Simulation summary

Compound & Space group & Case & Functional & Remark & Change in net magnetic moment per vacancy [Bohr magnetons] \\
\hline
Er2RhSi2B & Fddd & neutral V_Er & r2SCAN+rVV10 & 4f moments left out & 0.00 \\
CuNiMn2S4 & I-42m & neutral Cu vacancy & r²SCAN & - & -1 \\
SrCuScS3 & Cmcm & neutral V_S & r²SCAN & - & 0.00 \\
B2 CoAl & Pm-3m & neutral Co vacancy & r²SCAN & - & 1.66 \\
Tl2Mg10Cd4InAlSe16 & Pm & neutral V_Cd & r²SCAN & - & 0.00 \\
PaPt8 & I4/mmm & neutral V_Pt & r²SCAN & - & 0.00 \\
Ca2Ge3O8 & C2/m & neutral V_O & r²SCAN & - & 0.00 \\
W3Re2C4 & P63/mmc & neutral C vacancy & r²SCAN & - & 0.00 \\
SrPb2Bi & Cmcm & neutral Bi vacancy & r2SCAN+rVV10 & - & 0.00 \\
Ba5Ge2N6 & C2/c & neutral V_Ba & r2SCAN+rVV10 & - & 0.00 \\
Ca4Ge2S3 & P-3m1 & neutral V_S & r2SCAN+rVV10 & - & 0.00 \\
Cu2Ni2VW3O16 & P2 & neutral O vacancy & r²SCAN & - & 0.92 \\
La2CuAu3 & Imm2 & neutral V_Cu & r²SCAN & - & 0.00 \\
SnAs2O7 & P21/c & neutral V_O & r²SCAN & - & 0.00 \\
Tm15Co20Ni13 & F-43m & neutral Ni vacancy & r²SCAN & 4f moments left out & -0.32 \\
BeHf4Zr2Cl12 & P-1 & neutral V_Cl & r2SCAN+rVV10 & - & 1 \\
BaAc2Te4 & I-42d & neutral Te vacancy & r2SCAN+rVV10 & - & 0.00 \\
grossite monocalcium dialuminate & - & neutral V_Al & r²SCAN & - & 1 \\
Ba4Sr4Zn4TaW3O24 & P-43m & neutral O vacancy & r²SCAN & - & 0.00 \\
As2Te2Se & R-3m & neutral Te vacancy & r2SCAN+rVV10 & - & 0.00 \\
Ta29AsN50 & Cm & neutral V_N & r²SCAN & - & 0.00 \\
SrGeTeO6 & P312 & neutral V_O & r²SCAN & - & 0.00 \\
Tm16BiTe26 & C2/m & neutral V_Te & r2SCAN+rVV10 & 4f moments left out & 0.00 \\
indium(III) borate & R32 & neutral V_O & r²SCAN & - & 0.00 \\
Ni5Pd7 & C2/m & neutral V_Ni & r²SCAN & - & -0.68 \\
Li2Sr2AgAsTe2 & P63/mmc & neutral V_Te & r2SCAN+rVV10 & - & 0.00 \\
LuHfN2 & R-3m & neutral V_N & GGA-PBEsol & - & 0.00 \\
half-Heusler ZrNiBi & - & neutral V_Zr & r²SCAN & - & 0.00 \\
Cu3Au-type MnPt3 & - & neutral V_Mn & r²SCAN & - & -5.17 \\
Li2W5S12 & P2 & neutral W vacancy & r2SCAN+rVV10 & - & 0.00 \\
MgMnW3N5 & P63mc & neutral N vacancy & r²SCAN & - & 0.05 \\
CsCdAs & P63/mmc & neutral Cd vacancy & r²SCAN & - & 0.00 \\